Simulation summary

Calculations on the recoil ejection of F from the surface of Si(100)(2×1) with H–Si–Si–H dimers after replacement of H by F to a coverage of 0.8 × 10¹⁴ atoms/cm² (primary knock-on atom F in the topmost position, 1 F–Si bond to the slab, directed along the normal toward vacuum, 1.18 nm² cell, 0 K) with r²SCAN yield a pre-recoil F–Si bond distance between the kicked species and the surface of 1.62 angstrom and a net Bader charge of the kicked fluorine atom prior to recoil of -0.86 e.